Relaxed structures from a DFT study of the reaction Ga(CH3)3(g) → Ga(CH3)2* + CH3* (dissociative adsorption; Ga(CH3)2 goes to the In adatom and CH3 to the In rest atom) at an adatom and the nearest rest atom (bare In and bare In) on clean InN(0001)-2×2 with In adatoms

They can include metastable forms and reference structures, such as a clean host or a free molecule. Learned potentials proposed many of the starting structures, and made any amorphous part.

A slab (B3C3F9GaH18In51N48), relaxed in r2SCAN+rVV10 with the first 45 atoms held:
133
Lattice="12.2549 0 0 -6.1275 10.6131 0 0 0 30" pbc="T T F"
F 3.507 1.156 6
F 9.5 2.459 6
F -0.753 3.46 6
F -2.62 4.693 6
F 3.373 5.997 6
F 5.375 6.998 6
F 3.507 8.231 6
F -2.754 9.535 6
F -0.753 10.536 6
B 4.085 0 6.457
B -2.042 3.538 6.457
B 4.085 7.075 6.457
H 10.213 0 6.987
H 1.021 1.769 6.987
H 7.149 1.769 6.987
H 4.085 3.538 6.987
H 1.021 5.307 6.987
H 7.149 5.307 6.987
H -2.043 7.075 6.987
H -5.106 8.844 6.987
H 1.021 8.844 6.987
N 4.085 0 7.997
N 10.213 0 7.997
N 1.021 1.769 7.997
N 7.149 1.769 7.997
N -2.042 3.538 7.997
N 4.085 3.538 7.997
N 1.021 5.307 7.997
N 7.149 5.307 7.997
N -2.043 7.075 7.997
N 4.085 7.075 7.997
N -5.106 8.844 7.997
N 1.021 8.844 7.997
In 2.042 0 8.685
In 8.17 0 8.685
In -1.021 1.769 8.685
In 5.106 1.769 8.685
In 2.042 3.538 8.685
In 8.17 3.538 8.685
In -1.021 5.307 8.685
In 5.106 5.307 8.685
In -4.085 7.075 8.685
In 2.042 7.075 8.685
In -1.021 8.844 8.685
In 5.106 8.844 8.685
N 2.029 0.003 10.841
N -1.014 1.762 10.847
N 5.113 1.777 10.837
N 2.034 3.531 10.832
N 8.16 3.549 10.846
N -1.02 5.315 10.84
N 5.126 5.304 10.843
N 2.033 7.084 10.848
N 8.168 7.07 10.84
N -1.005 8.834 10.846
N 5.112 8.854 10.843
N 2.04 10.606 10.834
In 4.085 -0.001 11.511
In 7.153 1.771 11.541
In -2.043 3.539 11.528
In 4.086 3.544 11.528
In 1.018 5.31 11.54
In 4.089 7.075 11.522
In 10.211 0 11.551
In 1.019 1.762 11.577
In 7.151 5.306 11.594
In -2.04 7.077 11.551
In -5.105 8.846 11.552
In 1.024 8.847 11.591
N 4.085 0.001 13.661
N 1.019 1.754 13.749
N 7.155 1.771 13.683
N -2.041 3.54 13.69
N 4.077 3.549 13.664
N 1.016 5.307 13.685
N -2.038 7.078 13.703
N 4.092 7.072 13.68
N -5.102 8.845 13.703
N 4.076 10.611 13.702
N 7.153 5.306 13.779
N 1.029 8.851 13.773
In 8.181 0.043 14.435
In 5.1 1.779 14.381
In 11.204 1.767 14.403
In 8.189 3.501 14.422
In 2.053 3.557 14.382
In -1.018 5.306 14.418
In 5.068 5.299 14.413
In 2.065 7.041 14.401
In -4.064 7.107 14.419
In 5.104 8.84 14.409
In -1.053 8.861 14.405
In -4.052 10.586 14.418
N 5.104 1.792 16.463
N 2.057 3.544 16.534
N -0.998 5.311 16.528
N 5.109 8.839 16.51
N 8.169 0.063 16.624
N 11.202 1.759 16.587
N 8.191 3.495 16.613
N 5.071 5.275 16.6
N 2.07 7.034 16.581
N -4.05 7.108 16.608
N -1.049 8.879 16.585
N -4.034 10.583 16.605
In 1.037 8.842 16.947
In 1.026 1.757 16.969
In 7.154 5.308 16.957
In -2.026 3.529 17.412
In 4.096 3.468 17.401
In 1.064 5.277 17.435
In -2.005 7.102 17.394
In 4.094 7.056 17.428
In -5.1 8.857 17.417
In 4.082 10.608 17.419
In 4.126 0.059 17.468
In 7.08 1.797 17.477
In -1.041 5.318 19.371
In 5.101 8.823 19.373
H 0.504 2.418 19.499
H 1.8 1.166 19.56
In 5.304 1.4 19.657
Ga 2.843 3.558 19.811
C 1.454 2.124 19.966
H 1.205 1.944 21.017
H 2.757 5.812 21.004
C 3.184 4.843 21.262
H 4.257 4.976 21.403
C 4.898 1.824 21.762
H 3.828 1.839 21.971
H 5.35 2.767 22.063
H 2.739 4.495 22.197
H 5.35 1.007 22.327

A slab (B3C3F9GaH18In51N48), relaxed in r2SCAN+rVV10 with the first 45 atoms held:
133
Lattice="12.2549 0 0 -6.1275 10.6131 0 0 0 30" pbc="T T F"
F 3.507 1.156 6
F 9.5 2.459 6
F -0.753 3.46 6
F -2.62 4.693 6
F 3.373 5.997 6
F 5.375 6.998 6
F 3.507 8.231 6
F -2.754 9.535 6
F -0.753 10.536 6
B 4.085 0 6.457
B -2.042 3.538 6.457
B 4.085 7.075 6.457
H 10.213 0 6.987
H 1.021 1.769 6.987
H 7.149 1.769 6.987
H 4.085 3.538 6.987
H 1.021 5.307 6.987
H 7.149 5.307 6.987
H -2.043 7.075 6.987
H -5.106 8.844 6.987
H 1.021 8.844 6.987
N 4.085 0 7.997
N 10.213 0 7.997
N 1.021 1.769 7.997
N 7.149 1.769 7.997
N -2.042 3.538 7.997
N 4.085 3.538 7.997
N 1.021 5.307 7.997
N 7.149 5.307 7.997
N -2.043 7.075 7.997
N 4.085 7.075 7.997
N -5.106 8.844 7.997
N 1.021 8.844 7.997
In 2.042 0 8.685
In 8.17 0 8.685
In -1.021 1.769 8.685
In 5.106 1.769 8.685
In 2.042 3.538 8.685
In 8.17 3.538 8.685
In -1.021 5.307 8.685
In 5.106 5.307 8.685
In -4.085 7.075 8.685
In 2.042 7.075 8.685
In -1.021 8.844 8.685
In 5.106 8.844 8.685
N 5.115 1.776 10.835
N 11.236 1.762 10.846
N 2.033 3.531 10.832
N 8.159 3.549 10.848
N -1.023 5.316 10.84
N 5.128 5.307 10.841
N 2.032 7.087 10.847
N 8.17 7.068 10.841
N -1.005 8.834 10.849
N 5.112 8.854 10.844
N -4.096 10.611 10.84
N 2.038 10.606 10.835
In 4.086 0 11.514
In 7.152 1.772 11.545
In -2.044 3.541 11.531
In 4.09 3.544 11.52
In 1.016 5.313 11.535
In 4.087 7.075 11.522
In 10.208 -0.001 11.551
In 1.017 1.757 11.565
In 7.152 5.307 11.598
In -2.04 7.078 11.558
In -5.105 8.843 11.553
In 1.023 8.847 11.594
N 4.086 0.006 13.664
N 1.014 1.742 13.73
N 7.151 1.773 13.688
N -2.041 3.543 13.696
N 4.082 3.551 13.651
N 1.012 5.312 13.68
N -2.035 7.079 13.714
N 4.088 7.072 13.68
N -5.101 8.84 13.705
N 4.073 10.609 13.702
N 7.152 5.308 13.784
N 1.029 8.853 13.777
In 2.052 3.547 14.344
In 8.179 0.047 14.44
In 5.095 1.788 14.393
In 11.206 1.764 14.397
In 8.186 3.501 14.427
In -1.013 5.305 14.425
In 5.063 5.298 14.416
In 2.064 7.041 14.403
In -4.062 7.106 14.428
In 5.103 8.839 14.409
In -1.052 8.868 14.409
In -4.053 10.584 14.416
N 5.091 1.816 16.476
N 2.05 3.529 16.474
N -0.982 5.309 16.549
N 5.111 8.84 16.51
N 8.164 0.073 16.631
N 11.206 1.755 16.58
N 8.19 3.499 16.619
N 5.064 5.279 16.598
N 2.062 7.033 16.586
N -4.037 7.104 16.624
N -1.045 8.894 16.593
N -4.034 10.578 16.601
In 1.033 1.755 16.963
In 7.143 5.31 16.956
In 1.042 8.848 16.951
In -2.027 3.514 17.399
In 4.057 3.488 17.44
In 1.087 5.249 17.412
In -1.984 7.112 17.39
In 4.092 7.057 17.432
In -5.098 8.858 17.423
In 4.081 10.609 17.415
In 4.12 0.077 17.473
In 7.061 1.808 17.495
H 0.332 2.206 19.408
In -1.06 5.289 19.378
In 5.094 8.827 19.371
H 1.853 1.259 19.579
In 5.248 1.447 19.679
Ga 2.422 3.851 19.669
C 1.323 2.171 19.881
H 1.104 2.05 20.948
H 2.529 5.967 21.118
C 2.887 4.946 21.246
H 3.969 4.98 21.378
C 4.878 1.912 21.77
H 3.806 1.936 21.962
H 5.321 2.872 22.029
H 2.437 4.519 22.145
H 5.333 1.127 22.375

A slab (B3C3F9GaH18In51N48), relaxed in r2SCAN+rVV10 with the first 45 atoms held:
133
Lattice="12.2549 0 0 -6.1275 10.6131 0 0 0 30" pbc="T T F"
F 3.507 1.156 6
F 9.5 2.459 6
F -0.753 3.46 6
F -2.62 4.693 6
F 3.373 5.997 6
F 5.375 6.998 6
F 3.507 8.231 6
F -2.754 9.535 6
F -0.753 10.536 6
B 4.085 0 6.457
B -2.042 3.538 6.457
B 4.085 7.075 6.457
H 10.213 0 6.987
H 1.021 1.769 6.987
H 7.149 1.769 6.987
H 4.085 3.538 6.987
H 1.021 5.307 6.987
H 7.149 5.307 6.987
H -2.043 7.075 6.987
H -5.106 8.844 6.987
H 1.021 8.844 6.987
N 4.085 0 7.997
N 10.213 0 7.997
N 1.021 1.769 7.997
N 7.149 1.769 7.997
N -2.042 3.538 7.997
N 4.085 3.538 7.997
N 1.021 5.307 7.997
N 7.149 5.307 7.997
N -2.043 7.075 7.997
N 4.085 7.075 7.997
N -5.106 8.844 7.997
N 1.021 8.844 7.997
In 2.042 0 8.685
In 8.17 0 8.685
In -1.021 1.769 8.685
In 5.106 1.769 8.685
In 2.042 3.538 8.685
In 8.17 3.538 8.685
In -1.021 5.307 8.685
In 5.106 5.307 8.685
In -4.085 7.075 8.685
In 2.042 7.075 8.685
In -1.021 8.844 8.685
In 5.106 8.844 8.685
N 2.03 0.007 10.839
N -1.01 1.761 10.838
N 5.108 1.778 10.844
N 2.041 3.533 10.828
N 8.16 3.546 10.849
N -1.013 5.311 10.841
N 5.116 5.295 10.848
N 2.03 7.079 10.849
N 8.164 7.072 10.837
N -1.01 8.841 10.849
N 5.11 8.855 10.842
N 2.043 10.608 10.838
In 4.076 0.002 11.526
In 7.148 1.771 11.541
In -2.036 3.531 11.524
In -2.041 7.073 11.534
In 4.088 7.075 11.516
In -5.105 8.854 11.548
In 10.22 0.007 11.553
In 1.02 1.771 11.571
In 4.077 3.538 11.556
In 1.025 5.299 11.552
In 7.146 5.308 11.583
In 1.023 8.844 11.579
N 4.064 0.004 13.687
N 10.225 0.012 13.703
N 1.017 1.776 13.721
N 7.152 1.77 13.695
N -2.027 3.524 13.681
N 4.065 3.531 13.708
N 1.029 5.284 13.7
N -2.042 7.073 13.683
N 4.093 7.069 13.675
N -5.104 8.863 13.696
N 7.146 5.314 13.766
N 1.026 8.845 13.762
In 2.028 0.015 14.44
In 8.2 0.029 14.397
In 5.103 1.765 14.382
In 8.204 3.518 14.38
In -1.021 5.301 14.391
In 5.065 5.297 14.408
In 2.066 7.033 14.386
In -4.068 7.121 14.393
In -1.059 8.848 14.381
In 5.105 8.841 14.397
In -1.013 1.772 14.463
In 2.034 3.526 14.47
N 5.112 1.76 16.509
N -1.025 5.312 16.493
N 5.097 8.837 16.5
N 2.018 0.017 16.593
N 8.183 0.039 16.59
N 11.23 1.773 16.609
N 2.052 3.53 16.62
N 8.2 3.536 16.57
N 5.069 5.274 16.601
N 2.072 7.043 16.567
N -4.061 7.125 16.574
N -1.058 8.853 16.566
In 7.153 5.336 16.948
In 1.026 8.835 16.936
In 7.162 1.812 17.31
In -2.098 10.61 17.318
In 10.229 0.012 17.4
In 1 1.776 17.445
In -2.022 3.532 17.413
In 4.082 3.482 17.365
In 1.019 5.299 17.361
In -2.037 7.083 17.413
In 4.087 7.064 17.437
In -5.113 8.867 17.369
In 5.377 1.263 19.418
In -1.012 5.311 19.359
In 5.117 8.842 19.364
C 1.122 1.834 19.629
H 1.461 2.831 19.939
H 1.803 1.067 20.001
H 0.133 1.68 20.063
Ga 3.918 3.496 20.129
H 2.665 5.783 20.219
C 3.149 5.119 20.931
H 3.97 5.659 21.413
H 2.434 4.818 21.701
H 4.834 1.412 21.837
C 4.314 2.375 21.792
H 3.309 2.204 22.187
H 4.847 3.063 22.453

A slab (B3C3F9GaH18In51N48), relaxed in r2SCAN+rVV10 with the first 45 atoms held:
133
Lattice="12.2549 0 0 -6.1275 10.6131 0 0 0 30" pbc="T T F"
F 3.507 1.156 6
F 9.5 2.459 6
F -0.753 3.46 6
F -2.62 4.693 6
F 3.373 5.997 6
F 5.375 6.998 6
F 3.507 8.231 6
F -2.754 9.535 6
F -0.753 10.536 6
B 4.085 0 6.457
B -2.042 3.538 6.457
B 4.085 7.075 6.457
H 10.213 0 6.987
H 1.021 1.769 6.987
H 7.149 1.769 6.987
H 4.085 3.538 6.987
H 1.021 5.307 6.987
H 7.149 5.307 6.987
H -2.043 7.075 6.987
H -5.106 8.844 6.987
H 1.021 8.844 6.987
N 4.085 0 7.997
N 10.213 0 7.997
N 1.021 1.769 7.997
N 7.149 1.769 7.997
N -2.042 3.538 7.997
N 4.085 3.538 7.997
N 1.021 5.307 7.997
N 7.149 5.307 7.997
N -2.043 7.075 7.997
N 4.085 7.075 7.997
N -5.106 8.844 7.997
N 1.021 8.844 7.997
In 2.042 0 8.685
In 8.17 0 8.685
In -1.021 1.769 8.685
In 5.106 1.769 8.685
In 2.042 3.538 8.685
In 8.17 3.538 8.685
In -1.021 5.307 8.685
In 5.106 5.307 8.685
In -4.085 7.075 8.685
In 2.042 7.075 8.685
In -1.021 8.844 8.685
In 5.106 8.844 8.685
N 2.029 0.002 10.841
N -1.015 1.761 10.847
N 5.113 1.777 10.837
N 2.033 3.531 10.832
N 8.16 3.549 10.847
N -1.021 5.315 10.84
N 5.126 5.305 10.843
N 2.032 7.084 10.848
N 8.167 7.069 10.84
N -1.005 8.834 10.847
N 5.112 8.854 10.843
N 2.039 10.605 10.834
In 4.085 -0.001 11.51
In 7.153 1.771 11.541
In -2.043 3.539 11.528
In 4.086 3.544 11.527
In 1.017 5.31 11.539
In 4.088 7.075 11.522
In 10.21 0 11.552
In 1.018 1.761 11.575
In 7.151 5.306 11.595
In -2.04 7.077 11.552
In -5.105 8.845 11.552
In 1.024 8.846 11.592
N 4.084 0.002 13.66
N 1.018 1.753 13.747
N 7.155 1.771 13.683
N -2.042 3.541 13.69
N 4.077 3.55 13.663
N 1.015 5.308 13.685
N -2.038 7.078 13.704
N 4.09 7.071 13.68
N -5.103 8.845 13.703
N 4.075 10.61 13.703
N 7.152 5.305 13.78
N 1.029 8.851 13.775
In 8.18 0.043 14.436
In 5.1 1.779 14.379
In 11.203 1.767 14.403
In 8.189 3.5 14.424
In 2.052 3.556 14.378
In -1.018 5.306 14.419
In 5.066 5.299 14.414
In 2.065 7.04 14.404
In -4.064 7.107 14.418
In 5.103 8.84 14.409
In -1.054 8.862 14.405
In -4.053 10.586 14.417
N 5.101 1.793 16.461
N 2.053 3.543 16.528
N -0.999 5.31 16.529
N 5.107 8.838 16.51
N 8.165 0.063 16.626
N 11.2 1.759 16.587
N 8.188 3.494 16.615
N 5.069 5.275 16.6
N 2.066 7.032 16.584
N -4.051 7.108 16.607
N -1.051 8.881 16.586
N -4.035 10.582 16.603
In 1.035 8.84 16.947
In 1.025 1.757 16.969
In 7.151 5.308 16.955
In -2.03 3.528 17.415
In 4.092 3.468 17.4
In 1.061 5.271 17.435
In -2.006 7.103 17.393
In 4.091 7.054 17.435
In -5.101 8.856 17.413
In 4.079 10.608 17.417
In 4.124 0.06 17.466
In 7.072 1.798 17.479
In -1.048 5.317 19.372
In 5.103 8.828 19.372
H 0.469 2.37 19.504
H 1.793 1.152 19.576
In 5.287 1.421 19.66
Ga 2.791 3.576 19.787
C 1.433 2.112 19.961
H 1.204 1.953 21.02
H 2.667 5.829 20.978
C 3.108 4.867 21.24
H 4.177 5.016 21.39
C 4.884 1.849 21.764
H 3.814 1.864 21.973
H 5.335 2.792 22.065
H 2.66 4.512 22.171
H 5.336 1.033 22.331

A slab (B3C3F9GaH18In51N48), relaxed in r2SCAN+rVV10 with the first 45 atoms held:
133
Lattice="12.2549 0 0 -6.1275 10.6131 0 0 0 30" pbc="T T F"
F 3.507 1.156 6
F 9.5 2.459 6
F -0.753 3.46 6
F -2.62 4.693 6
F 3.373 5.997 6
F 5.375 6.998 6
F 3.507 8.231 6
F -2.754 9.535 6
F -0.753 10.536 6
B 4.085 0 6.457
B -2.042 3.538 6.457
B 4.085 7.075 6.457
H 10.213 0 6.987
H 1.021 1.769 6.987
H 7.149 1.769 6.987
H 4.085 3.538 6.987
H 1.021 5.307 6.987
H 7.149 5.307 6.987
H -2.043 7.075 6.987
H -5.106 8.844 6.987
H 1.021 8.844 6.987
N 4.085 0 7.997
N 10.213 0 7.997
N 1.021 1.769 7.997
N 7.149 1.769 7.997
N -2.042 3.538 7.997
N 4.085 3.538 7.997
N 1.021 5.307 7.997
N 7.149 5.307 7.997
N -2.043 7.075 7.997
N 4.085 7.075 7.997
N -5.106 8.844 7.997
N 1.021 8.844 7.997
In 2.042 0 8.685
In 8.17 0 8.685
In -1.021 1.769 8.685
In 5.106 1.769 8.685
In 2.042 3.538 8.685
In 8.17 3.538 8.685
In -1.021 5.307 8.685
In 5.106 5.307 8.685
In -4.085 7.075 8.685
In 2.042 7.075 8.685
In -1.021 8.844 8.685
In 5.106 8.844 8.685
N 5.115 1.776 10.835
N 11.236 1.762 10.846
N 2.033 3.531 10.832
N 8.159 3.549 10.848
N -1.023 5.316 10.84
N 5.128 5.307 10.842
N 2.032 7.086 10.847
N 8.17 7.068 10.841
N -1.005 8.834 10.849
N 5.112 8.854 10.844
N -4.096 10.611 10.84
N 2.038 10.606 10.835
In 4.086 0 11.513
In 7.152 1.772 11.544
In -2.044 3.541 11.531
In 4.09 3.544 11.52
In 1.016 5.313 11.535
In 4.087 7.075 11.522
In 10.208 -0.001 11.551
In 1.017 1.757 11.565
In 7.152 5.306 11.598
In -2.04 7.077 11.558
In -5.105 8.843 11.553
In 1.024 8.847 11.594
N 4.087 0.006 13.664
N 1.015 1.742 13.731
N 7.151 1.773 13.687
N -2.041 3.543 13.696
N 4.082 3.552 13.652
N 1.012 5.312 13.68
N -2.034 7.078 13.715
N 4.088 7.072 13.68
N -5.101 8.839 13.705
N 4.073 10.609 13.702
N 7.152 5.307 13.784
N 1.029 8.853 13.778
In 2.051 3.548 14.345
In 8.18 0.047 14.44
In 5.095 1.788 14.392
In 11.206 1.764 14.396
In 8.187 3.501 14.426
In -1.013 5.305 14.427
In 5.063 5.299 14.416
In 2.064 7.04 14.404
In -4.062 7.105 14.428
In 5.103 8.839 14.409
In -1.052 8.867 14.408
In -4.053 10.584 14.415
N 5.092 1.817 16.475
N 2.05 3.529 16.476
N 5.111 8.84 16.51
N 8.164 0.073 16.63
N 11.205 1.754 16.579
N 8.19 3.499 16.62
N -0.981 5.309 16.551
N 5.064 5.28 16.599
N 2.063 7.033 16.586
N -4.037 7.105 16.623
N -1.045 8.895 16.592
N -4.034 10.577 16.6
In 1.032 1.755 16.962
In 7.144 5.31 16.955
In 1.043 8.847 16.95
In -2.026 3.513 17.397
In 4.059 3.488 17.435
In 1.089 5.249 17.418
In -1.984 7.113 17.389
In 4.092 7.057 17.434
In -5.099 8.857 17.423
In 4.081 10.609 17.415
In 4.12 0.077 17.469
In 7.061 1.807 17.496
H 0.336 2.222 19.417
In -1.061 5.29 19.377
In 5.095 8.829 19.373
H 1.847 1.254 19.567
In 5.241 1.451 19.676
Ga 2.446 3.837 19.67
C 1.331 2.169 19.882
H 1.119 2.04 20.949
H 2.485 5.948 21.129
C 2.896 4.946 21.242
H 3.977 5.035 21.346
C 4.868 1.922 21.767
H 3.797 1.919 21.963
H 5.287 2.895 22.018
H 2.489 4.494 22.15
H 5.347 1.153 22.374
